First-principles data

Task: estimate the DFT (r2SCAN) result for CaGaSi (P6_3/mmc).
Answer: small-sphere absorption in water over the 400–700 nm range 12 μm²/μm³ and small-sphere absorption in water over the 700–1350 nm range 9.3 μm²/μm³

Task: estimate the r2SCAN + SOC result for Li2CdSiO4 (Pmn21).
Answer: spin splitting of the valence band 0.00 meV and conduction-band spin splitting 0.00 meV

Q: What does DFT (r2SCAN) give for CaLaAuGa (F-43m)?
A: The 3d-projected local density of states at the Fermi level per eV per calcium atom is 0.34, the 5d-projected local density of states at the Fermi level per eV per lanthanum atom is 0.72, the 4f-projected local density of states at the Fermi level per eV per lanthanum atom is 0.12, the 5d-projected local density of states at the Fermi level per eV per gold atom is 0.14, the 4s-projected local density of states at the Fermi level per eV per gallium atom is 0.030 and the 4p-projected local density of states at the Fermi level per eV per gallium atom is 1.10.

Q: What does DFT (r2SCAN) give for Zr2Ru5AlB2 (P4/mbm)?
A: The absorptive part ε_2 of the interband dielectric function averaged from 800 to 2500 nm is 32.